First-principles data

[DFT-PBE] ScBSO2 [Cc]: CBM effective mass = 1.60 m_0
[DFT-PBE] CuSn4 [Ccce], (110) slab, 8.5 Å film: mean distance to the closest neighbouring atom = 2.704 Å, z_max − z_min of the slab's atomic positions = 7.213 Å, closest atom–atom distance = 2.672 Å
[HSE06@PBE] Li9Bi2Sb [Immm], (001) slab, 21.0 Å film: IP = 4.20 eV
[DFT-PBEsol] Zr2CS MAX phase, (11-20) slab, 6.8 Å film: mean distance to the closest neighbouring atom = 2.305 Å, z_max − z_min of the slab's atomic positions = 5.451 Å, closest atom–atom distance = 2.202 Å
[DFT-PBE] Ni3Sn-type Ti3In, (0001) slab, 9.5 Å film: DOS within ~0.2 eV of EF = 1.678 states/eV per atom
[DFT-r2SCAN] rock-salt PbTe, (110) slab, 11.5 Å film: electron affinity = 4.17 eV [experiment: PbTe (Fm-3m): electron affinity 4.7 eV]
[SevenNet-l3i5 (machine-learned potential)] Zr4TaC5 [I4/mmm]: heat of formation = -0.82 eV per atom
[DFT (LDA)] β-tin Si [I41/amd], (001) surface, 12.4 Å film: calculated bandgap energy = 0.00 eV [experiment: bulk Si (phase not stated): band gap 1.12 eV (298 K, indirect, bulk)]